Computed values

Within r²SCAN+rVV10, from the Fermi surface, ZnGa₆Al in Pm is found to have a direction-averaged plasma frequency of 5.01 eV. Y5C2I8 in C2/m was studied in r²SCAN+rVV10, from the Fermi surface, where its direction-averaged plasma frequency equals 1.43 eV. Y2Cu2Al in Cmmm was studied in r²SCAN, from the Fermi surface, where its direction-averaged plasma frequency equals 4.21 eV. Within r²SCAN, from the Fermi surface, FeB-type lanthanum monosilicide is found to have a direction-averaged plasma frequency of 2.99 eV.